First-principles data

Cu5Fe3 (No. 10) (pressure: 4 GPa) was studied in GGA-PBEsol (remark: doubtful), where its cell volume per atom equals 11.1 Å³/atom.

NbAgCu4 (F-43m) was studied in PET-OMat-S (machine-learned potential), where its cell volume per atom equals 13.6 Å³/atom.